We ran HSE06 + SOC on the interface of aluminum arsenide with In0.5Al0.5As0.25P0.75, coherently strained to (001)-oriented GaAs and found that its electron barrier from AlAs into In0.5Al0.5As0.25P0.75 is 0.113 eV, its hole barrier from AlAs into In0.5Al0.5As0.25P0.75 is 0.024 eV, its computed band gap of AlAs is 1.971 eV and its computed band gap of In0.5Al0.5As0.25P0.75 is 2.109 eV.